DFT results

When Mn$_{2}$B$_{3}$ (space group No. 63) is calculated with r2SCAN+DMFT at 600 K with a fixed double counting, the magnetic ions' share of the states at the poorer edge of the gap by DMFT, taken as 0 if there is no gap or a wide band sets it is 0.00 %.